DFT results

gas-phase ligand exchange Sc(Me-amd)Cp2 + BH3 → ScHCp2 + BH2N(C(CH3)(NCH3))(CH3), Me-amd: N,N'-dimethylacetamidinate; ωB97X-D3(BJ); length of the newly formed Sc–H bond in the first product: 1.82 Å; MBO(Sc–H) for the new bond in the first product: 0.96; Hirshfeld stockholder charge on the first product's scandium atom: 0.40 e; distance between the newly bonded B and N atoms in the second product: 1.60 Å; Mayer bond index for the B-N bond formed in the second product: 1.62; net charge on B in the second product from Hirshfeld population analysis: 0.03 e